According to HSE, a Zr2VN2(110) slab (No. 12) (d_slab = 4.1 Å) has a vacuum work function of 2.9 eV. At the TASK level, the (100) surface of SrAuP (I-4m2) (6.4 Å film) shows a vacuum work function of 3.3 eV. At the HISS level, a Sc3CuAl2(101) slab (No. 123) (d_slab = 9.2 Å) shows a vacuum work function of 3.7 eV. According to GGA-PBEsol, a PtPd6Au2(100) slab (No. 12) (d_slab = 8.3 Å) has a vacuum work function of 5.1 eV. According to HSE, a thin (010)-oriented layer of YPt2In (thickness t ≈ 9 Å (ordered-cell indices), Al substitution at the outermost In sites) has a vacuum work function of 3.7 eV. At the HSE level, the (110) surface of YZr2Ga (Cmcm) (4.2 Å film) shows a vacuum work function of 2.9 eV. According to r²SCAN, a TaFeGe(010) slab (No. 62) (d_slab = 3.8 Å) (remark: doubtful) has a vacuum work function of 4.4 eV. According to r²SCAN, a BaAu2ZnIn(100) slab (No. 119) (d_slab = 6.7 Å) has a vacuum work function of 3.4 eV. According to r²SCAN, the (110) surface of IrCo2Ga (F-43m) (8.2 Å film) has a vacuum work function of 5.0 eV. At the r²SCAN level, the point defect Cl_S (2-fold site) in a sheet of Sn2S3 (1 out of 18) shows a vacuum work function of 4.5 eV. At the r2SCAN+SOC level, a TiTaNbIr(110) slab (No. 216) (d_slab = 11.2 Å) shows a vacuum work function of 4.5 eV. According to HSE, a LaRhIn2(001) slab (No. 63) (d_slab = 4.0 Å) has a vacuum work function of 3.5 eV. According to GGA-PBEsol, the (100) surface of Co4PtNi8 (C2/m) (3.9 Å film) has a vacuum work function of 4.5 eV. According to HSEsol+SOC, a thin (111)-oriented layer of Ti3Te (ca. 7 Å thick) has a vacuum work function of 3.8 eV. According to vdW-DF3-opt2, a Ba6NO3F2(010) slab (No. 12) (d_slab = 17.6 Å) has a vacuum work function of 2.5 eV. According to optB86b-vdW, a MgGa(110) slab (No. 63) (d_slab = 11.0 Å) has a vacuum work function of 3.6 eV. According to r²SCAN, the (10-10) surface of La3ZnIn2 (P-3m1) (4.7 Å film) has a vacuum work function of 2.9 eV. At the GGA-PBEsol level, a Ni2Si(010) slab (No. 59) (d_slab = 5.6 Å) shows a vacuum work function of 5.0 eV. Measurements on Ni2Si (Pnma) find a work function of 4.9 eV. At the r2SCAN+D3(BJ)-ATM+SOC level, a CaYIr(110) slab (No. 216) (d_slab = 11.9 Å) shows a vacuum work function of 3.0 eV. At the LDA level, the (100) surface of Au3Cu (I4/mmm) (4.0 Å film) shows a vacuum work function of 5.2 eV. According to GGA-PBEsol, the (110) surface of Hf4ZrRh (P4/mmm) (4.5 Å film) has a vacuum work function of 4.0 eV. According to optPBE-vdW, the (111) surface of Cs2TaI6 (Fm-3m) (6.6 Å film) has a vacuum work function of 4.0 eV. According to LDA, the (100) surface of VAu3 (P4/nmm) (9.3 Å film) has a vacuum work function of 4.9 eV. According to AM05, a Ti3In(110) slab (No. 225) (d_slab = 9.3 Å) (remark: doubtful: the cells may differ in a second way, such as a distortion that only some of them made, so their differences needn't come from the stated change) has a vacuum work function of 3.3 eV.